| Compound | Space group | System | Method | Remark | Result |
|---|---|---|---|---|---|
| W5Mo2 | #69 | - | EAM (force field) | - | lowest zone-centre optic mode frequency (negative when imaginary) 57.04 cm⁻¹ |
| YSc3As4 | #166 | - | optB88-vdW | doubtful: it includes the strain energy of another functional's geometry | E_form -1.5 eV per atom |
| CrNbTe4 | - | sheet | LDA | - | DOS near E_F (about ±0.2 eV) 0.507 states/eV per atom; spin polarization P close to the Fermi level -14.98 %; largest on-site spin moment 2.623 μB |
| ordered CaZr0.5Ti0.5O3 | #25 | - | PBEsol | - | volume per atom 13 A^3/atom |
| GeSi5 | #156 | at p = 3 GPa | PET-OMAD-S (machine-learned potential) | - | volume per atom 20 A^3/atom |
| ordered Ta0.25Nb0.75N | #25 | - | r2SCAN | - | volume per atom 11 A^3/atom |
| CrMoN2 | P3m1 | - | PET-OMat-S (machine-learned potential) | - | E_form -0.5 eV per atom |
| ordered W0.5Mo0.5S2 | #187 | (0001) plane strained biaxially by -1% | LDA | without LO-TO splitting | highest Γ-point phonon frequency 477 cm⁻¹ |